Calculated properties

Compound	Space group	System	Method	Remark	Result
ordered Cu<sub>2</sub>HfSe<sub>2.5</sub>S<sub>0.5</sub>	#6	-	DFT (PBEsol)	-	V/N 20.2 Å^3/atom
S<sub>7</sub>Y<sub>2</sub>Zr<sub>2</sub>	#227	-	CAM-B3LYP	-	calculated smallest direct gap 4.451 eV
C<sub>7</sub>H<sub>5</sub>Bi	#7	-	DD-PBE0	-	calculated bandgap energy 2.60 eV
OSc<sub>2</sub>Yb<sub>2</sub>	#123	at 8 GPa	DFT (r2SCAN)	-	average DOS within approximately ±0.2 eV of the Fermi level 1.135 states/eV per atom
SrCdYTaO6	F-43m	-	vdW-DF-cx	-	formation energy -2.68 eV/atom
GaMg<sub>3</sub>Sn<sub>4</sub>	#47	-	rMS-RPBEl	doubtful: it includes the strain energy of another functional's geometry	formation energy -0.12 eV/atom
Cr3Pt	Pm-3m	-	DFT (PBEsol)	-	formation energy 0.02 eV/atom
Ag<sub>6</sub>Au<sub>2</sub>Bi	#71	+2.25% shear strain between [100] and [001]	hybrid DFT (HSE06)	-	calculated bandgap energy 0.00 eV
Al<sub>2</sub>Cd<sub>3</sub>Sr	#191	on the lattice of SrAg3Al2	PBEsol+D3(BJ)	-	calculated bandgap energy 0.00 eV
MoNb<sub>2</sub>Te<sub>6</sub>	#12	-1% biaxial strain in the (100) plane	r2SCAN+D3(BJ)	-	elastic strain energy 1.752 meV/atom; direction-averaged in-plane stress σ<sub>ip</sub> (positive for tension) -0.916 GPa
CsCl-type cobalt monosilicide	#221	-0.5% uniaxial strain along [111]	DFT (r2SCAN)	-	V/N 10.6 Å^3/atom
ordered Mg<sub>0.25</sub>Zn<sub>0.75</sub>Pt	#139	-	SOGGA	-	average DOS within approximately ±0.2 eV of the Fermi level 0.225 states/eV per atom